DFT results

We ran PET-OMAD-S (machine-learned potential) on 2H-zinc(II) sulfide (under uniaxial strain of -3.6% in the [11-20] direction) and found that its ΔE vs. the undeformed cell is 7.742 meV/atom and its σ (uniaxial, tension positive) is -3.549 GPa.

When FeB-type TiSi (Pnma) (+1% biaxial strain in the (001) plane) is calculated with PET-OMat-S (machine-learned potential), the ΔE vs. the undeformed cell is 2.816 meV/atom and the average in-plane stress (σ<sub>xx</sub> + σ<sub>yy</sub>)/2 (tensile > 0) is 2.971 GPa.

We ran rev-vdW-DF2 on W<sub>2</sub>Mo<sub>2</sub>Se<sub>3</sub>Te<sub>5</sub> (P3m1, no. 156) (under uniaxial strain of -1% in the [0001] direction) and found that its ΔE vs. the undeformed cell is 0.461 meV/atom and its σ (uniaxial, tension positive) is -0.530 GPa.

When YSc<sub>2</sub>In<sub>2</sub>N<sub>5</sub> (Imm2, no. 44) (under uniaxial strain of -1% in the [100] direction) is calculated with SevenNet-l3i5 (machine-learned potential), the ΔE vs. the undeformed cell is 1.058 meV/atom and the σ (uniaxial, tension positive) is -2.655 GPa.

When RhCu (P-6m2, no. 187) ((0001) plane strained biaxially by -1%) is calculated with CHGNet 0.3.0 (machine-learned potential), the ΔE vs. the undeformed cell is 2.535 meV/atom and the average in-plane stress (σ<sub>xx</sub> + σ<sub>yy</sub>)/2 (tensile > 0) is -3.046 GPa.

When ZrSi<sub>2</sub>O<sub>6</sub> (C222, no. 21) ((100) plane strained biaxially by -4.5%) is calculated with PET-OMAD-S (machine-learned potential), the ΔE vs. the undeformed cell is 26.50 meV/atom and the average in-plane stress (σ<sub>xx</sub> + σ<sub>yy</sub>)/2 (tensile > 0) is -5.399 GPa.

We ran PBEsol on Pb<sub>4</sub>SSe<sub>2</sub>Te (C2/m, no. 12) (+2% [010] uniaxial strain, lateral dimensions fixed) and found that its ΔE vs. the undeformed cell is 3.060 meV/atom and its σ (uniaxial, tension positive) is 1.710 GPa.

We ran PBEsol on GeSi7 (Amm2) (+1% uniaxial strain along [001], other dimensions held) and found that its ΔE vs. the undeformed cell is 0.943 meV/atom and its σ (uniaxial, tension positive) is 1.497 GPa.

We ran MACE-MPA-0 (machine-learned potential) on a sheet of WPI (isotropic in-plane strain of -1.5%) and found that its ΔE vs. the undeformed cell is 5.858 meV/atom and its average in-plane stress σ<sub>2D</sub> (+ tensile, − compressive) is -1.773 N/m.

When MgCdGa<sub>4</sub>O<sub>8</sub> (F-43m, no. 216) (under uniaxial strain of +2% in the [110] direction) is calculated with PBEsol, the ΔE vs. the undeformed cell is 2.288 meV/atom and the σ (uniaxial, tension positive) is 3.452 GPa.

We ran PBE on aluminium sulphide (Al<sub>2</sub>S<sub>3</sub>) (R-3c, no. 167) ((0001) plane strained biaxially by +3%) and found that its ΔE vs. the undeformed cell is 19.25 meV/atom and its average in-plane stress (σ<sub>xx</sub> + σ<sub>yy</sub>)/2 (tensile > 0) is 5.657 GPa.

When Na<sub>6</sub>O<sub>2</sub>BrI (P4/mmm, no. 123) ((100) plane strained biaxially by +1%) is calculated with MACE-MPA-0 (machine-learned potential), the ΔE vs. the undeformed cell is 0.872 meV/atom and the average in-plane stress (σ<sub>xx</sub> + σ<sub>yy</sub>)/2 (tensile > 0) is 0.660 GPa.